DFT results

crystal; symmetry; case; method; remark; E_form [eV]
Ge2SbSe3; P-1; neutral Sb interstitial, 36-atom cell, from the pure elements; r2SCAN; doubtful: it includes the strain energy of another functional's geometry; 1.39
Mg4RhPd2Ag; R-3m; neutral Ag vacancy, 32-atom cell, from the pure elements; HSE06; doubtful: it includes the strain energy of another functional's geometry; 0.50
cubic Ca₂RhPd; Fm3̄m, cubic; neutral vacancy on the Ca sublattice, 32-atom simulation cell, with respect to the elemental phases; PBEsol; doubtful; 3.36
orthorhombic AgTlS; Pnma, orthorhombic; neutral Tl interstitial, 24-atom simulation cell, with respect to the elemental phases; LDA; doubtful: it includes the strain energy of another functional's geometry; 0.67
cubic Ni₇Al; Fm3̄m, cubic; neutral vacancy on the Ni sublattice (next to 12 Ni), supercell size: 32 atoms, chemical potential limit: Al-rich; r2SCAN; -; 1.52
ScNi4Ga; F-43m; neutral Ni vacancy, 24-atom cell, from the pure elements; LDA; doubtful: it includes the strain energy of another functional's geometry; 1.69
Rb2PdP2; Cmcm; neutral P interstitial, 30-atom cell, from the pure elements; WC; doubtful: it includes the strain energy of another functional's geometry; 0.34
Nb6NiCu; I4/mmm; neutral Ni vacancy, 32-atom cell, from the pure elements; r2SCAN; -; 2.15
MgScHfFe; P4mm; neutral Hf interstitial, 32-atom cell, from the pure elements; r2SCAN; doubtful: a label or description may not fit the structure that was computed; 3.03
MgHgTe2; P-4m2; neutral Li interstitial, 32-atom cell, from the pure elements; HSE06; doubtful: it includes the strain energy of another functional's geometry; -0.46
HfTa2VC3; R3m; neutral Ta vacancy (site 1 of 2), 28-atom cell, from the pure elements; LDA; doubtful: it includes the strain energy of another functional's geometry; 4.95
tetragonal Sr₂Rh₄NiSb₃; P4̄m2, tetragonal; neutral vacancy on the Sb sublattice (4-fold site), 30-atom simulation cell, with respect to the elemental phases; HSE06; doubtful: it includes the strain energy of another functional's geometry; 2.77
tetragonal Ca₂La₂Ru; P4/mmm, tetragonal; neutral C interstitial defect, 30-atom simulation cell, with respect to the elemental phases; SOGGA; doubtful: it includes the strain energy of another functional's geometry; 0.01
tetragonal AgHg₂InS₄; I4̄2m, tetragonal; neutral Kr interstitial defect, 32-atom simulation cell, with respect to the elemental phases; r²SCAN+D3(BJ); doubtful: it includes the strain energy of another functional's geometry; 2.57
half-Heusler HfRuSb; -; neutral vacancy on the Hf sublattice, 24-atom simulation cell, with respect to the elemental phases; r²SCAN+rVV10; doubtful: it includes the strain energy of another functional's geometry; 2.95
trigonal Nb₆C₅N; P3̄1m, trigonal; neutral C interstitial, 36-atom simulation cell, with respect to the elemental phases; MS2; doubtful: it includes the strain energy of another functional's geometry; 4.06